Relaxed structures from a DFT study of Re on Mo's site at the ⟨100⟩ edge dislocation in Mo (Im-3m)

They can include metastable forms and reference structures, such as a clean host or a free molecule. Learned potentials proposed many of the starting structures, and made any amorphous part.

The defect in the dipole's cell (Mo587Re), relaxed in PBEsol with the first 380 atoms held:
588
Lattice="33.1361 0 0 0.0801 30.9729 2.2131 0 0 8.8525" pbc="T T T"
Mo 2.434 0.115 2.214
Mo 15.677 0.063 2.215
Mo 5.752 0.269 2.214
Mo 12.323 0.321 2.215
Mo 9.05 0.395 2.215
Mo 17.471 2.063 2.214
Mo 3.99 2.324 2.214
Mo 14.122 2.3 2.215
Mo 7.349 2.524 2.214
Mo 10.694 2.629 2.215
Mo 15.973 4.303 2.215
Mo 5.458 4.538 2.214
Mo 12.685 4.525 2.216
Mo 8.857 4.796 2.215
Mo 11.289 6.626 2.218
Mo 14.548 6.554 2.215
Mo 6.757 6.777 2.215
Mo 13.34 8.846 2.216
Mo 7.712 9.121 2.216
Mo 10.466 9.086 2.216
Mo 14.979 11.032 2.215
Mo 12.019 11.245 2.215
Mo 6.087 11.284 2.215
Mo 9.059 11.44 2.216
Mo 16.539 13.212 2.215
Mo 13.554 13.409 2.215
Mo 4.524 13.46 2.214
Mo 7.526 13.598 2.215
Mo 10.556 13.59 2.215
Mo 18.055 15.391 2.215
Mo 2.993 15.645 2.214
Mo 15.066 15.583 2.214
Mo 6.005 15.781 2.215
Mo 9.036 15.83 2.215
Mo 12.066 15.757 2.214
Mo 19.566 17.566 2.213
Mo 1.456 17.835 2.215
Mo 16.581 17.763 2.214
Mo 13.58 17.935 2.214
Mo 4.477 17.969 2.215
Mo 10.555 18.044 2.214
Mo 7.514 18.054 2.215
Mo 24.062 19.534 2.213
Mo 21.101 19.73 2.213
Mo 27.034 19.691 2.214
Mo 18.141 19.942 2.214
Mo 30.007 19.87 2.215
Mo 33.016 20.023 2.215
Mo 15.141 20.119 2.214
Mo 2.918 20.157 2.215
Mo 12.102 20.246 2.214
Mo 5.977 20.26 2.215
Mo 9.043 20.297 2.214
Mo 22.655 21.888 2.212
Mo 25.409 21.853 2.213
Mo 28.334 22.049 2.214
Mo 19.781 22.128 2.212
Mo 31.36 22.201 2.214
Mo 1.3 22.333 2.214
Mo 16.776 22.287 2.213
Mo 4.4 22.446 2.214
Mo 13.705 22.431 2.213
Mo 7.506 22.517 2.214
Mo 10.61 22.515 2.213
Mo 26.363 24.197 2.214
Mo 21.832 24.349 2.211
Mo 18.573 24.421 2.213
Mo 29.548 24.352 2.214
Mo 32.73 24.48 2.214
Mo 2.761 24.602 2.214
Mo 15.397 24.58 2.213
Mo 5.925 24.702 2.214
Mo 9.081 24.747 2.214
Mo 12.236 24.702 2.214
Mo 24.264 26.178 2.214
Mo 20.435 26.449 2.213
Mo 27.663 26.436 2.214
Mo 30.955 26.588 2.214
Mo 1.064 26.721 2.214
Mo 17.148 26.671 2.214
Mo 4.29 26.847 2.214
Mo 13.915 26.841 2.214
Mo 7.504 26.938 2.214
Mo 10.705 26.945 2.214
Mo 22.427 28.345 2.214
Mo 25.771 28.451 2.214
Mo 29.13 28.65 2.214
Mo 18.998 28.674 2.214
Mo 32.45 28.802 2.214
Mo 2.599 28.945 2.214
Mo 15.65 28.911 2.214
Mo 5.874 29.08 2.214
Mo 12.366 29.101 2.214
Mo 9.124 29.161 2.214
Mo 20.797 30.653 2.214
Mo 17.444 30.911 2.214
Mo 4.091 0.192 4.427
Mo 13.983 0.196 4.428
Mo 7.407 0.346 4.428
Mo 10.68 0.395 4.428
Mo 15.801 2.174 4.428
Mo 5.661 2.414 4.427
Mo 12.339 2.514 4.428
Mo 9 2.595 4.428
Mo 14.342 4.405 4.428
Mo 7.144 4.661 4.428
Mo 10.455 4.899 4.429
Mo 16.128 6.475 4.428
Mo 12.932 6.615 4.43
Mo 5.148 6.69 4.428
Mo 8.415 6.878 4.427
Mo 14.824 8.769 4.429
Mo 11.86 8.926 4.429
Mo 6.259 9.002 4.428
Mo 9.098 9.301 4.43
Mo 16.474 10.94 4.428
Mo 13.495 11.123 4.428
Mo 4.602 11.191 4.428
Mo 7.555 11.398 4.428
Mo 10.557 11.389 4.429
Mo 15.046 13.31 4.428
Mo 6.022 13.54 4.428
Mo 12.062 13.508 4.428
Mo 9.043 13.622 4.428
Mo 16.56 15.487 4.427
Mo 4.498 15.715 4.428
Mo 13.567 15.676 4.427
Mo 7.518 15.821 4.428
Mo 10.553 15.811 4.428
Mo 21.059 17.467 4.427
Mo 18.075 17.664 4.427
Mo 33.089 17.759 4.428
Mo 2.965 17.906 4.428
Mo 15.084 17.856 4.427
Mo 5.994 18.022 4.428
Mo 12.071 18.002 4.427
Mo 9.035 18.062 4.428
Mo 22.563 19.585 4.426
Mo 25.565 19.577 4.427
Mo 28.519 19.783 4.427
Mo 19.626 19.851 4.427
Mo 31.508 19.949 4.428
Mo 16.647 20.034 4.427
Mo 1.396 20.094 4.428
Mo 4.446 20.214 4.428
Mo 13.624 20.189 4.427
Mo 7.51 20.289 4.427
Mo 10.575 20.283 4.427
Mo 24.022 21.673 4.425
Mo 21.261 22.048 4.425
Mo 26.861 21.973 4.427
Mo 29.839 22.131 4.427
Mo 18.297 22.206 4.426
Mo 32.895 22.269 4.428
Mo 2.85 22.392 4.428
Mo 15.249 22.365 4.427
Mo 5.954 22.488 4.427
Mo 9.06 22.527 4.427
Mo 12.161 22.481 4.427
Mo 24.705 24.096 4.428
Mo 27.972 24.284 4.427
Mo 20.189 24.36 4.425
Mo 31.15 24.417 4.427
Mo 1.182 24.542 4.427
Mo 16.993 24.499 4.427
Mo 13.82 24.648 4.426
Mo 4.346 24.657 4.427
Mo 7.506 24.734 4.427
Mo 10.661 24.736 4.427
Mo 22.665 26.076 4.426
Mo 25.977 26.314 4.427
Mo 29.329 26.518 4.427
Mo 18.779 26.569 4.427
Mo 32.583 26.655 4.427
Mo 2.68 26.786 4.427
Mo 15.537 26.76 4.427
Mo 5.898 26.898 4.427
Mo 12.31 26.905 4.427
Mo 9.107 26.956 4.427
Mo 24.12 28.38 4.427
Mo 20.781 28.46 4.426
Mo 27.459 28.56 4.428
Mo 30.798 28.727 4.428
Mo 17.319 28.801 4.427
Mo 0.96 28.874 4.427
Mo 4.24 29.016 4.427
Mo 14.005 29.014 4.428
Mo 7.503 29.132 4.427
Mo 10.745 29.151 4.428
Mo 19.138 30.778 4.427
Mo 2.434 0.115 6.641
Mo 15.677 0.063 6.641
Mo 5.753 0.269 6.64
Mo 12.323 0.321 6.641
Mo 9.05 0.395 6.641
Mo 17.471 2.063 6.641
Mo 3.99 2.324 6.64
Mo 14.122 2.3 6.641
Mo 7.349 2.524 6.641
Mo 10.694 2.629 6.641
Mo 15.973 4.303 6.641
Mo 5.458 4.538 6.64
Mo 12.685 4.525 6.642
Mo 8.857 4.797 6.641
Mo 11.289 6.626 6.643
Mo 14.548 6.554 6.642
Mo 6.757 6.777 6.641
Mo 13.34 8.846 6.643
Mo 7.712 9.121 6.642
Mo 10.466 9.086 6.643
Mo 14.979 11.032 6.641
Mo 12.019 11.245 6.641
Mo 6.087 11.284 6.641
Mo 9.059 11.44 6.642
Mo 16.539 13.212 6.641
Mo 13.554 13.409 6.641
Mo 4.524 13.46 6.64
Mo 7.526 13.598 6.641
Mo 10.556 13.59 6.641
Mo 18.055 15.391 6.641
Mo 2.993 15.645 6.641
Mo 15.066 15.583 6.64
Mo 6.005 15.781 6.641
Mo 9.036 15.83 6.641
Mo 12.066 15.757 6.641
Mo 19.566 17.566 6.64
Mo 1.456 17.835 6.641
Mo 16.581 17.763 6.64
Mo 13.58 17.935 6.64
Mo 4.477 17.969 6.641
Mo 10.555 18.044 6.64
Mo 7.514 18.054 6.641
Mo 24.062 19.534 6.639
Mo 21.101 19.73 6.64
Mo 27.034 19.691 6.64
Mo 18.141 19.942 6.64
Mo 30.007 19.87 6.641
Mo 33.016 20.023 6.641
Mo 15.141 20.119 6.64
Mo 2.918 20.157 6.641
Mo 12.102 20.246 6.64
Mo 5.977 20.26 6.641
Mo 9.043 20.297 6.64
Mo 22.655 21.888 6.638
Mo 25.409 21.853 6.639
Mo 28.334 22.049 6.641
Mo 19.781 22.128 6.638
Mo 31.36 22.201 6.641
Mo 1.3 22.333 6.641
Mo 16.776 22.287 6.639
Mo 4.4 22.446 6.641
Mo 13.705 22.431 6.64
Mo 7.506 22.517 6.64
Mo 10.61 22.515 6.64
Mo 26.363 24.197 6.64
Mo 21.832 24.348 6.638
Mo 18.573 24.421 6.639
Mo 29.548 24.352 6.64
Mo 32.73 24.48 6.64
Mo 2.761 24.602 6.641
Mo 15.397 24.58 6.64
Mo 5.925 24.702 6.64
Mo 9.081 24.747 6.64
Mo 12.236 24.702 6.64
Mo 24.264 26.178 6.64
Mo 20.435 26.449 6.639
Mo 27.662 26.436 6.641
Mo 30.955 26.588 6.64
Mo 1.064 26.721 6.64
Mo 17.148 26.671 6.64
Mo 4.29 26.847 6.64
Mo 13.915 26.841 6.64
Mo 7.504 26.938 6.64
Mo 10.705 26.945 6.64
Mo 22.427 28.345 6.64
Mo 25.771 28.451 6.64
Mo 29.13 28.65 6.641
Mo 18.998 28.674 6.64
Mo 32.45 28.802 6.641
Mo 2.599 28.945 6.64
Mo 15.65 28.911 6.64
Mo 5.874 29.08 6.64
Mo 12.366 29.101 6.641
Mo 9.124 29.161 6.64
Mo 20.797 30.653 6.64
Mo 17.444 30.911 6.64
Mo 4.091 0.192 8.854
Mo 13.983 0.196 8.854
Mo 7.407 0.346 8.854
Mo 10.68 0.395 8.855
Mo 15.801 2.174 8.855
Mo 5.661 2.414 8.854
Mo 12.339 2.514 8.855
Mo 9 2.595 8.855
Mo 14.341 4.405 8.855
Mo 7.144 4.661 8.855
Mo 10.456 4.897 8.856
Mo 16.128 6.475 8.855
Mo 12.932 6.615 8.857
Mo 5.148 6.69 8.855
Mo 8.415 6.878 8.854
Mo 14.824 8.769 8.856
Mo 11.86 8.926 8.856
Mo 6.259 9.002 8.855
Mo 9.098 9.301 8.856
Mo 16.474 10.94 8.855
Mo 13.495 11.123 8.855
Mo 4.602 11.192 8.854
Mo 7.555 11.398 8.854
Mo 10.557 11.389 8.855
Mo 15.046 13.31 8.855
Mo 6.022 13.54 8.855
Mo 12.062 13.508 8.855
Mo 9.043 13.622 8.855
Mo 16.56 15.487 8.854
Mo 4.498 15.715 8.855
Mo 13.567 15.676 8.854
Mo 7.518 15.821 8.855
Mo 10.553 15.811 8.854
Mo 21.059 17.467 8.853
Mo 18.075 17.664 8.854
Mo 33.089 17.759 8.855
Mo 2.965 17.906 8.854
Mo 15.084 17.856 8.854
Mo 5.994 18.022 8.855
Mo 12.071 18.002 8.854
Mo 9.035 18.062 8.854
Mo 22.563 19.585 8.853
Mo 25.565 19.577 8.854
Mo 28.519 19.783 8.854
Mo 19.626 19.851 8.853
Mo 31.508 19.949 8.854
Mo 16.647 20.034 8.854
Mo 1.396 20.094 8.855
Mo 4.446 20.214 8.854
Mo 13.624 20.189 8.854
Mo 7.51 20.289 8.854
Mo 10.575 20.283 8.854
Mo 24.022 21.673 8.852
Mo 21.261 22.048 8.852
Mo 26.862 21.973 8.853
Mo 29.839 22.131 8.854
Mo 18.297 22.206 8.853
Mo 32.895 22.269 8.854
Mo 2.85 22.392 8.854
Mo 15.249 22.365 8.853
Mo 5.954 22.488 8.854
Mo 9.06 22.527 8.854
Mo 12.161 22.481 8.854
Mo 24.705 24.096 8.854
Mo 27.972 24.284 8.854
Mo 20.189 24.36 8.852
Mo 31.15 24.417 8.854
Mo 1.182 24.542 8.854
Mo 16.992 24.499 8.854
Mo 13.82 24.648 8.853
Mo 4.346 24.657 8.854
Mo 7.506 24.734 8.854
Mo 10.661 24.736 8.853
Mo 22.666 26.076 8.853
Mo 25.977 26.314 8.854
Mo 29.329 26.518 8.854
Mo 18.779 26.569 8.853
Mo 32.583 26.655 8.854
Mo 2.68 26.786 8.854
Mo 15.537 26.76 8.854
Mo 5.898 26.898 8.854
Mo 12.31 26.905 8.854
Mo 9.107 26.956 8.854
Mo 24.121 28.38 8.854
Mo 20.781 28.46 8.853
Mo 27.459 28.56 8.855
Mo 30.798 28.727 8.854
Mo 17.319 28.801 8.854
Mo 0.96 28.874 8.854
Mo 4.24 29.016 8.854
Mo 14.005 29.014 8.854
Mo 7.503 29.132 8.854
Mo 10.745 29.151 8.854
Mo 19.138 30.778 8.854
Mo 23.997 1.814 2.214
Mo 20.755 1.873 2.215
Mo 27.247 1.897 2.215
Mo 30.521 2.029 2.214
Mo 0.67 2.172 2.214
Mo 22.416 4.03 2.215
Mo 25.618 4.039 2.217
Mo 19.206 4.133 2.215
Mo 28.831 4.13 2.216
Mo 32.057 4.254 2.215
Mo 2.166 4.387 2.215
Mo 24.04 6.228 2.217
Mo 20.885 6.273 2.215
Mo 27.196 6.279 2.222
Mo 17.724 6.394 2.216
Mo 30.359 6.372 2.216
Mo 0.39 6.495 2.215
Mo 3.572 6.623 2.215
Mo 19.417 8.543 2.216
Mo 22.514 8.459 2.215
Mo 25.615 8.457 2.217
Mo 28.72 8.527 2.217
Mo 31.817 8.642 2.214
Mo 16.345 8.687 2.216
Mo 1.759 8.773 2.215
Mo 4.787 8.926 2.215
Mo 21.019 10.728 2.216
Mo 24.079 10.678 2.216
Mo 27.143 10.708 2.22
Mo 30.201 10.817 2.216
Mo 17.98 10.856 2.215
Mo 0.103 10.951 2.215
Mo 3.113 11.105 2.214
Mo 22.566 12.93 2.215
Mo 25.607 12.918 2.216
Mo 19.541 13.039 2.215
Mo 28.643 13.003 2.216
Mo 31.664 13.139 2.214
Mo 1.531 13.295 2.214
Mo 24.085 15.144 2.214
Mo 21.055 15.218 2.214
Mo 27.115 15.191 2.214
Mo 30.127 15.33 2.214
Mo 33.128 15.487 2.215
Mo 22.565 17.383 2.214
Mo 25.594 17.375 2.214
Mo 28.596 17.514 2.215
Mo 31.589 17.679 2.215
Mo 24.071 30.58 2.214
Mo 27.368 30.706 2.215
Mo 30.686 30.859 2.215
Mo 0.778 0.038 4.427
Mo 22.376 1.824 4.428
Mo 25.618 1.843 4.428
Mo 19.116 1.961 4.427
Mo 28.881 1.959 4.428
Mo 32.16 2.101 4.428
Mo 2.322 2.247 4.427
Mo 24.011 4.015 4.428
Mo 20.811 4.069 4.428
Mo 27.223 4.079 4.428
Mo 17.584 4.215 4.428
Mo 30.443 4.185 4.428
Mo 0.539 4.32 4.428
Mo 3.791 4.457 4.427
Mo 22.463 6.239 4.429
Mo 25.617 6.243 4.429
Mo 19.302 6.326 4.429
Mo 28.773 6.318 4.428
Mo 31.936 6.432 4.428
Mo 1.969 6.558 4.428
Mo 24.07 8.448 4.429
Mo 20.965 8.493 4.429
Re 27.167 8.485 4.429
Mo 17.873 8.609 4.428
Mo 30.261 8.582 4.428
Mo 0.22 8.705 4.428
Mo 3.28 8.844 4.428
Mo 22.548 10.692 4.428
Mo 25.612 10.684 4.428
Mo 19.497 10.785 4.428
Mo 28.673 10.758 4.428
Mo 31.722 10.881 4.428
Mo 1.611 11.025 4.428
Mo 24.084 12.916 4.428
Mo 21.049 12.973 4.428
Mo 27.127 12.951 4.428
Mo 18.036 13.118 4.428
Mo 30.157 13.072 4.428
Mo 0.032 13.216 4.427
Mo 3.028 13.378 4.427
Mo 22.568 15.163 4.427
Mo 25.603 15.153 4.427
Mo 19.554 15.298 4.428
Mo 28.622 15.258 4.428
Mo 31.628 15.407 4.428
Mo 1.492 15.567 4.428
Mo 24.078 17.352 4.427
Mo 27.098 17.434 4.427
Mo 30.093 17.596 4.428
Mo 22.441 30.579 4.427
Mo 25.714 30.629 4.427
Mo 29.029 30.782 4.428
Mo 32.342 30.936 4.428
Mo 23.997 1.814 6.642
Mo 20.755 1.873 6.641
Mo 27.247 1.897 6.642
Mo 30.521 2.029 6.642
Mo 0.67 2.172 6.641
Mo 22.416 4.03 6.642
Mo 25.617 4.039 6.641
Mo 19.206 4.133 6.641
Mo 28.831 4.13 6.64
Mo 32.056 4.254 6.641
Mo 2.166 4.387 6.641
Mo 24.04 6.228 6.641
Mo 20.885 6.273 6.641
Mo 27.196 6.279 6.636
Mo 17.724 6.394 6.642
Mo 30.359 6.372 6.64
Mo 0.39 6.494 6.641
Mo 3.572 6.623 6.641
Mo 19.417 8.543 6.641
Mo 22.514 8.459 6.643
Mo 25.616 8.457 6.641
Mo 28.72 8.527 6.641
Mo 31.817 8.642 6.642
Mo 16.345 8.687 6.641
Mo 1.759 8.773 6.64
Mo 4.787 8.926 6.64
Mo 21.019 10.728 6.641
Mo 24.079 10.677 6.641
Mo 27.144 10.707 6.636
Mo 30.201 10.817 6.641
Mo 17.98 10.855 6.641
Mo 0.103 10.952 6.641
Mo 3.113 11.105 6.64
Mo 22.566 12.93 6.641
Mo 25.607 12.918 6.64
Mo 19.54 13.039 6.641
Mo 28.643 13.002 6.639
Mo 31.664 13.139 6.641
Mo 1.531 13.295 6.641
Mo 24.085 15.144 6.641
Mo 21.055 15.217 6.641
Mo 27.115 15.191 6.641
Mo 30.127 15.33 6.641
Mo 33.128 15.487 6.641
Mo 22.565 17.383 6.64
Mo 25.594 17.375 6.641
Mo 28.596 17.514 6.642
Mo 31.589 17.679 6.641
Mo 24.071 30.58 6.641
Mo 27.368 30.706 6.641
Mo 30.687 30.859 6.641
Mo 0.778 0.038 8.854
Mo 22.376 1.824 8.854
Mo 25.618 1.845 8.854
Mo 19.116 1.961 8.854
Mo 28.88 1.96 8.855
Mo 32.161 2.1 8.854
Mo 2.322 2.247 8.854
Mo 24.014 4.019 8.855
Mo 20.811 4.069 8.854
Mo 27.223 4.085 8.855
Mo 17.584 4.215 8.854
Mo 30.44 4.189 8.854
Mo 0.538 4.32 8.854
Mo 3.792 4.457 8.854
Mo 22.46 6.239 8.856
Mo 25.615 6.245 8.855
Mo 19.301 6.326 8.855
Mo 28.775 6.32 8.855
Mo 31.938 6.432 8.855
Mo 1.97 6.558 8.854
Mo 24.055 8.448 8.856
Mo 20.959 8.493 8.855
Mo 27.167 8.485 8.855
Mo 17.872 8.609 8.855
Mo 30.276 8.582 8.855
Mo 0.227 8.706 8.854
Mo 3.281 8.844 8.854
Mo 22.546 10.692 8.855
Mo 25.61 10.682 8.855
Mo 19.496 10.786 8.855
Mo 28.675 10.756 8.854
Mo 31.724 10.881 8.854
Mo 1.612 11.026 8.854
Mo 24.086 12.911 8.854
Mo 27.127 12.945 8.854
Mo 21.05 12.972 8.854
Mo 18.036 13.118 8.854
Mo 30.155 13.067 8.854
Mo 33.167 13.216 8.854
Mo 3.027 13.378 8.853
Mo 22.568 15.163 8.854
Mo 25.603 15.151 8.854
Mo 19.554 15.298 8.854
Mo 28.622 15.257 8.854
Mo 31.628 15.407 8.854
Mo 1.492 15.567 8.854
Mo 24.078 17.352 8.853
Mo 27.098 17.433 8.853
Mo 30.093 17.596 8.855
Mo 22.441 30.579 8.854
Mo 25.714 30.629 8.854
Mo 29.029 30.783 8.854
Mo 32.342 30.937 8.854

The defect in the perfect supercell (Mo251Re), relaxed in PBEsol with the first 48 atoms held:
252
Lattice="21.9088 0 0 10.9544 19.9182 0 0 0 8.8525" pbc="T T T"
Mo 10.954 2.213 0
Mo 10.954 6.639 0
Mo 6.26 8.853 0
Mo 9.39 8.853 0
Mo 12.519 8.853 0
Mo 17.214 11.066 0
Mo 20.344 11.066 0
Mo 23.474 11.066 0
Mo 26.604 11.066 0
Mo 21.909 13.279 0
Mo 21.909 17.705 0
Mo 10.954 0 2.213
Mo 10.954 4.426 2.213
Mo 9.39 6.639 2.213
Mo 12.519 6.639 2.213
Mo 7.825 8.853 2.213
Mo 10.954 8.853 2.213
Mo 14.084 8.853 2.213
Mo 18.779 11.066 2.213
Mo 21.909 11.066 2.213
Mo 25.039 11.066 2.213
Mo 20.344 13.279 2.213
Mo 23.474 13.279 2.213
Mo 21.909 15.492 2.213
Mo 10.954 2.213 4.426
Mo 10.954 6.639 4.426
Mo 6.26 8.853 4.426
Mo 9.39 8.853 4.426
Mo 12.519 8.853 4.426
Mo 17.214 11.066 4.426
Mo 20.344 11.066 4.426
Mo 23.474 11.066 4.426
Mo 26.604 11.066 4.426
Mo 21.909 13.279 4.426
Mo 21.909 17.705 4.426
Mo 10.954 0 6.639
Mo 10.954 4.426 6.639
Mo 9.39 6.639 6.639
Mo 12.519 6.639 6.639
Mo 7.825 8.853 6.639
Mo 10.954 8.853 6.639
Mo 14.084 8.853 6.639
Mo 18.779 11.066 6.639
Mo 21.909 11.066 6.639
Mo 25.039 11.066 6.639
Mo 20.344 13.279 6.639
Mo 23.474 13.279 6.639
Mo 21.909 15.492 6.639
Mo 9.388 0 -0.001
Mo 12.52 0 0
Mo 15.654 0 0
Mo 18.788 0 -0.001
Mo 7.824 2.213 -0.001
Mo 14.085 2.213 0
Mo 17.217 2.213 -0.001
Mo 20.345 2.212 -0.001
Mo 6.26 4.427 -0.001
Mo 9.389 4.426 0
Mo 12.519 4.426 0
Mo 15.649 4.427 0
Mo 18.777 4.43 -0.001
Mo 21.909 4.425 -0.001
Mo 4.694 6.639 0
Mo 7.824 6.639 0
Mo 14.084 6.64 0
Mo 17.214 6.639 0
Mo 20.344 6.639 -0.001
Mo 23.474 6.639 -0.001
Mo 15.649 8.853 0
Mo 18.779 8.853 0
Mo 21.909 8.852 -0.001
Mo 25.039 8.853 0
Mo 7.825 11.066 0
Mo 10.954 11.067 0
Mo 14.084 11.066 0
Mo 9.39 13.28 -0.001
Mo 12.519 13.28 -0.001
Mo 15.649 13.28 -0.001
Mo 18.779 13.279 0
Mo 25.039 13.279 0
Mo 28.169 13.28 0
Mo 17.215 15.492 -0.001
Mo 20.344 15.492 0
Mo 23.474 15.492 0
Mo 26.603 15.492 -0.001
Mo 29.732 15.489 -0.001
Mo 18.778 17.706 -0.001
Mo 25.04 17.706 0
Mo 28.171 17.706 -0.001
Mo 1.564 0 2.211
Mo 4.692 0 2.213
Mo 7.823 0 2.212
Mo 14.085 0 2.212
Mo 17.217 0 2.213
Mo 20.345 0.001 2.211
Mo 3.129 2.213 2.211
Mo 6.259 2.213 2.212
Mo 9.389 2.213 2.213
Mo 12.519 2.213 2.213
Mo 15.649 2.213 2.213
Mo 18.78 2.213 2.212
Mo 21.909 2.207 2.207
Mo 4.695 4.427 2.213
Mo 7.824 4.426 2.213
Mo 14.084 4.426 2.213
Mo 17.214 4.427 2.213
Mo 20.344 4.424 2.211
Mo 23.474 4.424 2.211
Mo 6.26 6.64 2.213
Mo 15.649 6.64 2.213
Mo 18.779 6.64 2.213
Mo 21.909 6.638 2.213
Mo 25.039 6.64 2.213
Mo 17.214 8.852 2.213
Mo 20.344 8.852 2.213
Mo 23.474 8.852 2.213
Mo 26.604 8.852 2.213
Mo 6.26 11.067 2.213
Mo 9.39 11.067 2.213
Mo 12.519 11.067 2.213
Mo 15.649 11.066 2.213
Mo 7.825 13.28 2.213
Mo 10.955 13.281 2.213
Mo 14.084 13.279 2.213
Mo 17.214 13.279 2.213
Mo 26.604 13.279 2.213
Mo 9.39 15.495 2.211
Mo 12.519 15.495 2.211
Mo 15.649 15.492 2.212
Mo 18.779 15.492 2.213
Mo 25.039 15.492 2.213
Mo 28.169 15.493 2.213
Mo 10.954 17.713 2.206
Mo 14.083 17.706 2.211
Mo 17.213 17.705 2.212
Mo 20.344 17.705 2.213
Mo 23.474 17.705 2.213
Mo 26.604 17.706 2.213
Mo 29.735 17.706 2.211
Mo 0 0.001 4.425
Mo 3.135 0 4.425
Mo 6.261 0 4.425
Mo 9.389 0 4.426
Mo 12.519 0 4.426
Mo 15.648 0.001 4.426
Mo 18.774 0.001 4.426
Mo 1.565 2.209 4.425
Mo 4.695 2.213 4.425
Mo 7.824 2.213 4.426
Mo 14.084 2.213 4.426
Mo 17.214 2.214 4.426
Mo 20.344 2.21 4.425
Mo 3.129 4.426 4.426
Mo 6.26 4.426 4.426
Mo 9.389 4.426 4.426
Mo 12.519 4.426 4.426
Mo 15.649 4.427 4.426
Mo 18.779 4.426 4.426
Mo 21.909 4.419 4.426
Mo 4.694 6.639 4.426
Mo 7.825 6.64 4.426
Mo 14.084 6.64 4.426
Mo 17.214 6.639 4.426
Mo 20.344 6.638 4.426
Mo 23.473 6.638 4.426
Mo 15.649 8.853 4.426
Mo 18.779 8.853 4.426
Mo 21.909 8.852 4.426
Mo 25.039 8.853 4.426
Mo 7.825 11.066 4.426
Mo 10.955 11.067 4.426
Mo 14.084 11.066 4.426
Mo 9.39 13.281 4.426
Mo 12.519 13.282 4.425
Mo 15.649 13.28 4.426
Mo 18.779 13.279 4.426
Mo 25.039 13.279 4.426
Mo 28.169 13.28 4.426
Mo 10.954 15.5 4.425
Mo 14.084 15.493 4.425
Mo 17.214 15.492 4.426
Mo 20.344 15.492 4.426
Mo 23.474 15.492 4.426
Mo 26.604 15.492 4.426
Mo 29.734 15.493 4.426
Mo 12.519 17.71 4.425
Mo 15.649 17.705 4.425
Mo 18.779 17.705 4.426
Mo 25.039 17.706 4.426
Mo 28.169 17.706 4.426
Mo 31.298 17.71 4.425
Mo 1.564 0 6.639
Mo 4.692 0 6.637
Mo 7.823 0 6.639
Mo 14.085 0 6.639
Mo 17.217 0 6.638
Mo 20.344 0.001 6.639
Mo 3.129 2.213 6.639
Mo 6.259 2.213 6.639
Mo 9.389 2.213 6.639
Mo 12.519 2.213 6.639
Mo 15.649 2.213 6.639
Mo 18.78 2.213 6.64
Mo 21.909 2.206 6.644
Mo 4.694 4.426 6.638
Mo 7.824 4.426 6.639
Mo 14.084 4.426 6.639
Mo 17.214 4.427 6.639
Mo 20.344 4.424 6.64
Mo 23.473 4.424 6.639
Mo 6.26 6.64 6.639
Mo 15.649 6.64 6.639
Mo 18.779 6.64 6.638
Mo 21.909 6.638 6.638
Mo 25.038 6.64 6.638
Mo 17.214 8.852 6.639
Mo 20.344 8.852 6.639
Mo 23.474 8.852 6.639
Mo 26.604 8.852 6.639
Mo 6.26 11.066 6.639
Mo 9.39 11.067 6.639
Mo 12.519 11.067 6.639
Mo 15.649 11.067 6.639
Mo 7.825 13.279 6.638
Mo 10.954 13.281 6.638
Mo 14.084 13.279 6.638
Mo 17.214 13.279 6.639
Mo 26.604 13.279 6.639
Mo 9.39 15.495 6.639
Mo 12.519 15.495 6.639
Mo 15.649 15.492 6.638
Mo 18.779 15.492 6.639
Mo 25.039 15.492 6.639
Mo 28.169 15.493 6.639
Mo 10.954 17.713 6.644
Mo 14.083 17.706 6.639
Mo 17.214 17.705 6.638
Mo 20.344 17.705 6.639
Mo 23.474 17.705 6.639
Mo 26.604 17.706 6.639
Mo 29.734 17.706 6.639
Re 0 0.001 8.852
Mo 3.12 0.001 8.851
Mo 6.254 0 8.852
Mo 1.563 2.212 8.852
Mo 4.692 2.214 8.852
Mo 3.132 4.43 8.851
Mo 10.954 15.494 8.852
Mo 14.087 15.489 8.852
Mo 12.518 17.707 8.851
Mo 15.646 17.706 8.851
Mo 31.3 17.707 8.851
